Computed values

BiMgS2Br, thin (100)-oriented layer, ≈13-Å-thick layer with the outermost Bi substituted by In, indices in the ordered crystal's lattice basis; DFT (PBEsol); EA 3.8 eV
Sc5PBi2As2 (Imm2); DFT (PBEsol); average volume per atom 22 Å^3/atom
Al6FeGe2 (P31m); r²SCAN+SOC (remark: doubtful); electronic density of states near the Fermi level (within about 0.4 eV) 0.283 states/eV per atom
Hf5S7Se3, As substituting for S (site 6 of 7) in a sheet, 1 in 14; DFT (r2SCAN); work function 6.2 eV